{"formula": "amorphous Si0.7P0.3O2.15 on 4H-SiC", "xc": "r²SCAN with hybrid band edges", "remark": "a learned potential made the glass", "hole barrier [eV]": 2.841}
{"formula": "InGaAs₂(100) [P4̄m2] [zincblende (110)] with a Ba₃Nb₂O₈(011̄2) [R3̄m] overlayer", "xc": "r²SCAN+rVV10", "work of separation [J/m²]": 0.94, "shortest distance across [Å]": 2.21, "interface dipole [eV]": -1.57}
{"formula": "Sc₂Se₃(111) [Fddd] with a Cs(110) [Im3̄m] overlayer", "xc": "r²SCAN+rVV10", "shortest distance across [Å]": 3.32, "interface dipole [eV]": -2.96}
{"formula": "crystalline Mo₃ZrN₄ electrode on amorphous Al₂O₃, interfacial oxygen 7 nm⁻²", "xc": "r2SCAN meta-GGA", "remark": "a learned potential made the glass; this method failed its lab check", "effective work function [eV]": 5.721}
{"formula": "HfS2 on MgAl2S4", "xc": "r²SCAN+rVV10 with HSE06 band edges", "remark": "this method failed a lab check: barrier for holes", "hole barrier from the lower sheet into the upper [eV]": 0.939}
{"formula": "K(111) [Im3̄m]/ZnS(0001)A [P6₃mc] [4H polytype] interface", "xc": "r²SCAN+rVV10 with HSE06 band edges", "remark": "this method failed a lab check: a barrier's change between two metals on one substrate", "electron barrier [eV]": 0.80, "hole barrier [eV]": 2.64}
{"formula": "Gd₃NbO₇(010) [Cmcm] with a SrO(100) [Fm3̄m] overlayer", "xc": "r²SCAN+rVV10", "work of separation [J/m²]": 0.86, "shortest distance across [Å]": 2.27, "interface dipole [eV]": -1.71}
{"formula": "amorphous SiO2/largely crystalline HfO2 with an oxide layer of 75% Sm and 25% Al", "xc": "r²SCAN with HSE06's opening", "remark": "a learned potential made the glass; 4f levels left out", "theoretical slab gap [eV]": 4.952}